Crystal	System	Functional	Remark	Segregation energy from a substitutional site in bulk Ru (negative if bound) (most stable site) [eV]
interfacial Cl in the Ru(0001)/β-Si$_{3}$N$_{4}$(0001) coincidence-lattice supercell	interfacial solute density of one atom per 1.58 nm², 25:3 surface cells in coincidence at 30°, Si$_{3}$N$_{4}$ side strained by 2.6% and 2.6%	GGA-PBEsol	not checked against measurements; an idealized interface, with no sites tried inside the Si3N4	-2.67